Computed values

Task: estimate the AFQMC result for As2 Pb2 Sr1 (P-3m1, trigonal).
Answer: E_coh per atom 3.173 eV per atom

Q: What does evGW0@r²SCAN give for ordered In0.5Ga0.5BAs2 (P1, triclinic) (+1.5% biaxial strain in the (001) plane)?
A: The calculated direct gap E_g,dir is 0.448 eV.

Q: What does LDA (VWN)+SOC give for Mg2 Pb3 S3 Se2 (R-3m, rhombohedral)?
A: The conduction-band effective mass is 0.28 m_0.

Q: What does r²SCAN+D3(BJ) give for Ca2 O4 Sn1 (Fddd, orthorhombic)?
A: The E_f is -2.64 eV per atom.

Task: estimate the PBE+U result for Eu1 Ge1 Hg1 (Imm2, orthorhombic).
Answer: E_f -0.46 eV per atom

Q: What does r2SCAN meta-GGA give for Ag1 Ir1 O6 Pd2 (R3, rhombohedral)?
A: The average volume per atom is 11.8 Å³ per atom.

Task: estimate the DFT-LDA result for BiInOS2 (P4/nmm).
Answer: directionally averaged hole effective mass (harmonic mean) 0.775 m_0

Task: estimate the r²SCAN+D3(BJ) result for Al5 H9 (I4mm, tetragonal).
Answer: E_f 0.23 eV per atom

Task: estimate the HSE06 hybrid DFT result for Co2 Si3 Ti1 Zr2 (Cmc21, orthorhombic) (+2% biaxial strain in the (001) plane).
Answer: calculated VBM–CBM gap 0.00 eV

Task: estimate the r²SCAN+SOC result for Ir3Ge (Pm-3m) (on the lattice of Ni3Ge).
Answer: density of states within about 0.2 eV of the Fermi energy 0.725 states/eV per atom

Task: estimate the r2SCAN meta-GGA result for TiWAs (P-62m).
Answer: density of states within about 0.2 eV of the Fermi energy 0.361 states/eV per atom

Q: What does SevenNet-l3i5 (machine-learned potential) give for Lu2Re2C3 (C2/m)?
A: The softest optical mode frequency at q = 0 (negative if unstable) is 99.42 cm⁻¹.

Q: What does PET-OMAD-S (machine-learned potential) give for ordered CdS0.25Se0.75 (P4/mmm, tetragonal)?
A: The E_f is -0.48 eV per atom.

Q: What does r2SCAN meta-GGA give for Ca1 Ge1 O7 Si1 Zr1 (P1, triclinic)?
A: The average volume per atom is 13.0 Å³ per atom.

Q: What does EV93 give for Pb3MoO6 (C2/m)?
A: The directionally averaged hole effective mass (harmonic mean) is 0.617 m_0 and the median energy of optical transitions is 4.551 eV.

Task: estimate the BLYP result for Cr1 Rh2 Te4 (C2/m, monoclinic).
Answer: density of states within about 0.2 eV of the Fermi energy 0.624 states/eV per atom, DOS spin polarization near E_F 2.33 % and largest on-site spin moment 2.915 Bohr magnetons

Task: estimate the r2SCAN meta-GGA result for N4 Sc3 Ti2 (R-3m, rhombohedral).
Answer: average volume per atom 11.8 Å³ per atom

Task: estimate the GFN1-xTB (tight binding) result for ordered Ge0.875Si0.125 (P-4m2, tetragonal) (+2% uniaxial strain along [100], other dimensions held).
Answer: strain energy per atom 3.189 meV atom⁻¹ and longitudinal stress in uniaxial tension (+) or compression (−) 2.082 GPa

Q: What does DFT (PBEsol) give for ordered Hg0.4Mg0.6S0.8Se0.2 (I-4m2, tetragonal) (remark: doubtful)?
A: The ⟨ε_∞⟩ is 6.030 and the polarization-averaged long-wavelength refractive index is 2.455.

Q: What does GLLB-SC give for Cd3GeS3Te (Amm2) (-4.5% biaxial strain in the (001) plane, other dimensions held)?
A: The conduction-band effective mass is 0.33 m_0.

Q: What does mBEEF give for Al1 Au6 (R-3, rhombohedral)?
A: The density of states within about 0.2 eV of the Fermi energy is 0.279 states/eV per atom.

Q: What does r2SCAN meta-GGA give for O10 Pb4 V3 (I4/mmm, tetragonal)?
A: The magnetization M is 0.18 μB per atom.

Q: What does PET-OMat-S (machine-learned potential) give for MoCo4Ga3 (P4/mmm)?
A: The average volume per atom is 12.2 Å³ per atom.

Task: estimate the DFT (PBEsol) result for Fe1 Ga2 Hf1 (Cmcm, orthorhombic).
Answer: density of states within about 0.2 eV of the Fermi energy 0.954 states/eV per atom, DOS spin polarization near E_F -57.83 % and largest on-site spin moment 1.069 Bohr magnetons

Q: What does PET-OMat-S (machine-learned potential) give for ordered Ta0.5Nb0.5Re2Mo (P-4m2, tetragonal) (remark: without LO-TO splitting)?
A: The maximum zone-center phonon frequency (no LO-TO splitting) is 229 cm⁻¹.

Q: What does SevenNet-l3i5 (machine-learned potential) give for Ni5 Ru4 (I4/mmm, tetragonal) (on the lattice of Ru4Ir5)?
A: The stiffness matrix element C44 is 48.77 GPa, the isotropic Poisson ratio (VRH) is 0.325, the polycrystalline longitudinal sound velocity is 4.006 km s⁻¹, the isotropic aggregate V_S is 2.041 km s⁻¹ and the Debye temperature from elastic wave velocities is 280.9 K.

Task: estimate the mBEEF result for Ti2CoIrGe2 (Pmc21).
Answer: average volume per atom 14.1 Å³ per atom

Q: What does r2SCAN meta-GGA give for Ca2Pt2Hg (Immm)?
A: The Debye temperature from elastic wave velocities is 202.2 K.

Q: What does r²SCAN+rVV10 give for Co1 Mg1 Rh1 Zr1 (P-42m, tetragonal)?
A: The density of states within about 0.4 eV of the Fermi energy is 0.372 states/eV per atom.

Q: What does r2SCAN meta-GGA give for Zr2N2O (C2/m) (+1% biaxial strain in the (100) plane)?
A: The maximum first-shell bond length around oxygen is 2.431 Å and the strain perpendicular to the (100) plane is -1.130 %.

Q: What does SevenNet-l3i5 (machine-learned potential) give for Mo3 Ni1 Zr2 (R-3m, rhombohedral)?
A: The arithmetic mean of the Voigt and Reuss shear moduli is 28.27 GPa, the E_VRH is 80.36 GPa, the stiffness matrix element C11 is 211.1 GPa, the stiffness matrix element C12 is 152.3 GPa, the stiffness matrix element C13 is 140.5 GPa and the stiffness matrix element C33 is 240.0 GPa.

Q: What does r2SCAN meta-GGA give for ordered W0.25Mo0.75N (C2/m, monoclinic) (+1% uniaxial strain along [001])?
A: The density of states within about 0.2 eV of the Fermi energy is 0.407 states/eV per atom, the strain energy per atom is 1.375 meV atom⁻¹ and the longitudinal stress in uniaxial tension (+) or compression (−) is 4.620 GPa.